Calculated properties

Pt4Si3Ge [Pm], -3% uniaxial strain along [001] by r2SCAN (remark: without LO-TO splitting) -> highest zone-center phonon frequency 409 cm⁻¹
rhombohedral AgRhS2 [R-3m, no. 166] by SevenNet-l3i5 (machine-learned potential) (remark: without LO-TO splitting) -> highest zone-center phonon frequency 372 cm⁻¹
rhombohedral Sr3Sc4O9 [R-3, no. 148] by r2SCAN (remark: without LO-TO splitting) -> highest zone-center phonon frequency 754 cm⁻¹
rhombohedral In6AlSb7 [R3m, no. 160] by r2SCAN (remark: without LO-TO splitting) -> highest zone-center phonon frequency 311 cm⁻¹
monoclinic WNb4 [C2/m, no. 12] by r2SCAN (remark: without LO-TO splitting) -> highest zone-center phonon frequency 212 cm⁻¹
monoclinic Ca6S5 [C2/m, no. 12] by r2SCAN (remark: without LO-TO splitting) -> highest zone-center phonon frequency 267 cm⁻¹
rhombohedral Sr2BiSbO6 [R-3, no. 148], pressurized to 2 GPa by PBEsol (remark: without LO-TO splitting) -> highest zone-center phonon frequency 669 cm⁻¹
monoclinic Rb2TlInO4 [P2/m, no. 10], (010) in-plane biaxial strain of +1% by PBEsol (remark: without LO-TO splitting) -> highest zone-center phonon frequency 443 cm⁻¹
monoclinic ZnCu2GeTeSe3 [Cm, no. 8] by PET-OMat-S+D3(BJ) (machine-learned potential) (remark: without LO-TO splitting) -> highest zone-center phonon frequency 253 cm⁻¹
MgHgTe2 [P-4m2], +1% biaxial strain in the (001) plane, other dimensions held by PBEsol (remark: without LO-TO splitting) -> highest zone-center phonon frequency 242 cm⁻¹
orthorhombic HfTiPd2W2 [Imm2, no. 44] by PBEsol (remark: without LO-TO splitting) -> highest zone-center phonon frequency 298 cm⁻¹
trigonal GeSi6C [P3m1, no. 156], (0001) in-plane biaxial strain of +0.5% by PET-MAD-S 1.6 (machine-learned potential) (remark: without LO-TO splitting) -> highest zone-center phonon frequency 665 cm⁻¹
trigonal KNaSbH [P3m1, no. 156] by MACE-MPA-0 (machine-learned potential) (remark: without LO-TO splitting) -> highest zone-center phonon frequency 1629 cm⁻¹
GeSi5C2 [Pmm2], +1.2% uniaxial strain along [100] by PBEsol (remark: without LO-TO splitting) -> highest zone-center phonon frequency 640 cm⁻¹
L12 titanium trialuminide [Pm-3m, no. 221] by PET-MAD-S 1.6 (machine-learned potential) (remark: without LO-TO splitting) -> highest zone-center phonon frequency 361 cm⁻¹
DyRu2P2 [I4/mmm] by PBEsol (remark: without LO-TO splitting) -> highest zone-center phonon frequency 426 cm⁻¹
hexagonal TiPtSi [P-62m, no. 189] by PET-MAD-S 1.6 (machine-learned potential) (remark: without LO-TO splitting) -> highest zone-center phonon frequency 404 cm⁻¹
rhombohedral Cd2Zn3S3Se2 [R3m, no. 160] by PET-MAD-S 1.6 (machine-learned potential) (remark: without LO-TO splitting) -> highest zone-center phonon frequency 320 cm⁻¹
MgAgAl4 [C2/m] by MACE-MPA-0 (machine-learned potential) (remark: without LO-TO splitting) -> highest zone-center phonon frequency 257 cm⁻¹
trigonal TlSiS3 [P-31m, no. 162], (0001) in-plane biaxial strain of +1% by PET-OMAD-S+D3(BJ) (machine-learned potential) (remark: without LO-TO splitting) -> highest zone-center phonon frequency 535 cm⁻¹
trigonal Sn4Si3C [P3m1, no. 156], (0001) in-plane biaxial strain of +2.25% by HSE06 (remark: without LO-TO splitting) -> highest zone-center phonon frequency 549 cm⁻¹
cubic Cr4NiGaS8 [F-43m, no. 216] by r2SCAN (remark: doubtful: the run may have ended in a false, metastable or unconverged electronic or spin state; without LO-TO splitting) -> highest zone-center phonon frequency 479 cm⁻¹
trigonal V2TiSiC4 [P3m1, no. 156], fixed Ta2TiSiC4 cell by r2SCAN (remark: without LO-TO splitting) -> highest zone-center phonon frequency 644 cm⁻¹
tetragonal CdSiN2 [I-42d, no. 122], (001) in-plane biaxial strain of +2.4% by PET-MAD-S 1.6+D3(BJ) (machine-learned potential) (remark: without LO-TO splitting) -> highest zone-center phonon frequency 913 cm⁻¹
monoclinic Cs2KRbPt2C4 [Cm, no. 8], (010) in-plane biaxial strain of -1% by PET-OMat-S (machine-learned potential) (remark: without LO-TO splitting) -> highest zone-center phonon frequency 1831 cm⁻¹
WPtCu [P4/nmm] by PET-OMat-S (machine-learned potential) (remark: without LO-TO splitting) -> highest zone-center phonon frequency 221 cm⁻¹
rhombohedral CdZn6S7 [R3m, no. 160], [11-20]–[0001] shear strain: +3.6% by HSE06 (remark: without LO-TO splitting) -> highest zone-center phonon frequency 345 cm⁻¹
rhombohedral In3ScO6 [R-3, no. 148], fixed Y3ScO6 cell by r2SCAN (remark: without LO-TO splitting) -> highest zone-center phonon frequency 585 cm⁻¹
trigonal B2Al4N5As [P3m1, no. 156] by r2SCAN (remark: without LO-TO splitting) -> highest zone-center phonon frequency 1118 cm⁻¹
rhombohedral Cd5ZnSSe5 [R3, no. 146], +1% biaxial strain parallel to (0001), zero out-of-plane strain by PET-OMAD-S (machine-learned potential) (remark: without LO-TO splitting) -> highest zone-center phonon frequency 263 cm⁻¹
trigonal NaMgAgF6 [P312, no. 149], fixed NaMgCuF6 cell by PBEsol (remark: doubtful: the cells may be in different spin or electronic states, so their differences needn't come from the stated change; without LO-TO splitting) -> highest zone-center phonon frequency 479 cm⁻¹
rock-salt thallium monobromide [Fm-3m, no. 225] by PBEsol (remark: without LO-TO splitting) -> highest zone-center phonon frequency 59 cm⁻¹ [experimental value: TlBr (Pm-3m): zone-centre TO phonon 43 cm⁻¹ (table mostly at 300 K)]